Within PBEsol, Rh$_4$TcSr$_2$B$_4$ in Fmmm, no. 69 (remark: the magnetic order is undecided) is found to have a largest atomic moment of 0.26 μB, a magnetisation of 0.00 T, a size of the spin polarisation at Fermi level of 0.0 % and a lead of parallel spins over the best other order of -3 meV per magnetic atom.